Computed values

With DFT-r2SCAN, we obtain for ScIr3Si7 (R-3c) a dNN(Ir–Si) of 2.42 angstrom and a dNN(Sc–Ir) of 3.04 angstrom.